Computed values

At the r2SCAN meta-GGA level, Cs4MgCdSn2 in Cm shows a relative energy vs. the C2/m ordering with 100% heteroatomic pairs of -0.083 meV atom⁻¹.